{"formula": "CsCu2ICl2", "sg": "P2_1/m, no. 11", "xc": "r2SCAN and r2SCAN+rVV10", "highest polar longitudinal frequency [cm-1]": 245}
{"formula": "Sm(SeO3)Cl", "sg": "Pnma, no. 62", "xc": "DFT (r2SCAN)", "highest polar longitudinal frequency [cm-1]": 903}
{"formula": "Li3UO4", "sg": "I4/mmm, no. 139", "xc": "r2SCAN+U and HSE06", "highest polar longitudinal frequency [cm-1]": 788}
{"formula": "Ca2Ga2SiO6(OH)2", "sg": "I-42m, no. 121", "xc": "DFT (r2SCAN)", "highest polar longitudinal frequency [cm-1]": 3829}
{"formula": "SrZrF6", "sg": "Cmme, no. 67", "xc": "DFT (r2SCAN)", "remark": "has imaginary modes", "highest polar longitudinal frequency [cm-1]": 612}
{"formula": "LiFeMoO4Cl", "sg": "P2_1/m, no. 11", "xc": "r2SCAN+U and HSE06", "highest polar longitudinal frequency [cm-1]": 983}
{"formula": "Ba2VN3", "sg": "Cmce, no. 64", "xc": "DFT (r2SCAN)", "highest polar longitudinal frequency [cm-1]": 913}
{"formula": "La3ZnAlS7", "sg": "P6_3, no. 173", "xc": "DFT (r2SCAN)", "highest polar longitudinal frequency [cm-1]": 487}
{"formula": "CaMgIn4S8", "sg": "R3m, no. 160", "xc": "DFT (r2SCAN)", "highest polar longitudinal frequency [cm-1]": 378}
{"formula": "AgFeSi2O6", "sg": "C2/c", "xc": "r2SCAN+U and HSE06", "highest polar longitudinal frequency [cm-1]": 1121}
{"formula": "K2Co(H2P2O7)2·2H2O", "sg": "P-1, no. 2", "xc": "r2SCAN+U and HSE06", "highest polar longitudinal frequency [cm-1]": 3452}
{"formula": "PtScTaO6", "sg": "P4_2nm, no. 102", "xc": "DFT (r2SCAN)", "highest polar longitudinal frequency [cm-1]": 815}
{"formula": "Ba2YMoO6", "sg": "C2/m", "xc": "r2SCAN+U and HSE06", "highest polar longitudinal frequency [cm-1]": 754}
{"formula": "Ca2Mg2GeSi", "sg": "P4mm", "xc": "DFT (r2SCAN)", "highest polar longitudinal frequency [cm-1]": 323}
{"formula": "Mg4SiS6", "sg": "Cc, no. 9", "xc": "DFT (r2SCAN)", "highest polar longitudinal frequency [cm-1]": 591}
{"formula": "NiTi3Sn2(PO4)6", "sg": "R3, no. 146", "xc": "r2SCAN+U and HSE06", "highest polar longitudinal frequency [cm-1]": 1258}
{"formula": "TlHoS2", "sg": "R-3m, no. 166", "xc": "r2SCAN and r2SCAN+rVV10", "highest polar longitudinal frequency [cm-1]": 293}
{"formula": "WTe2", "sg": "P-6m2, no. 187", "xc": "r2SCAN and r2SCAN+rVV10", "highest polar longitudinal frequency [cm-1]": 247}
{"formula": "MoOCl3", "sg": "P2_1/c, no. 14", "xc": "r2SCAN+U+rVV10 and HSE06", "highest polar longitudinal frequency [cm-1]": 1058}
{"formula": "Ca3SeF3", "sg": "R-3, no. 148", "xc": "DFT (r2SCAN)", "highest polar longitudinal frequency [cm-1]": 407}
{"formula": "InAl7N8", "sg": "Cm, no. 8", "xc": "DFT (r2SCAN)", "highest polar longitudinal frequency [cm-1]": 882}
{"formula": "CuScTe2", "sg": "C2/m", "xc": "r2SCAN and r2SCAN+rVV10", "highest polar longitudinal frequency [cm-1]": 253}
{"formula": "ABW-type RbAlSiO4", "xc": "DFT (r2SCAN)", "highest polar longitudinal frequency [cm-1]": 1170}
{"formula": "PdAu2F6", "sg": "P-1", "xc": "r2SCAN and r2SCAN+rVV10", "highest polar longitudinal frequency [cm-1]": 616}